DFT results

Crystal & Case & Method & Remark & Forward reaction barrier [eV] & Reverse energy barrier [eV] & Reaction energy (negative = exothermic) [eV] \\
\hline
Si₂Ge-back-bonded Ge dangling bond near the interface of SiO2 with strain-free Si0.75Ge0.25(001) & 0.9 Å into the Si0.75Ge0.25 from interface 1, total charge 0, reaction: Ge• + H2O → Ge-OH + H & r2SCAN meta-GGA & one path at one site in one model; the released atom ends up bonded, not free; not checked against measurements & 0.80 & 0.70 & 0.10 \\
threefold-coordinated C atom with one dangling bond and three Si neighbours, near the interface between SiO2 and the polar (0001) and (000-1) faces of 4H-SiC (model no. 3) & 0.7 Å into the 4H-SiC from interface 2, the C face, (000-1), of 4H-SiC against SiO2, total charge 0, reaction: C-H → bare C + H in a nearby bond & r2SCAN meta-GGA & one path at one site in one model; the bonds that change differ from those named; the same calculation in HSE06 missed its lab check & 3.63 & 0.30 & 3.33 \\